tetragonal Hf2Ga (space group I4/mmm, No. 139) by optB86b-vdW → energy of formation -0.34 eV/atom
cubic LiTiRhGe (space group F-43m, No. 216) by PBEsol → Poisson's ratio (Hill average) 0.286, longitudinal speed of sound in a polycrystal 6.036 km/s, transverse speed of sound in a polycrystal 3.302 km/s, elastic Debye temperature 462.0 K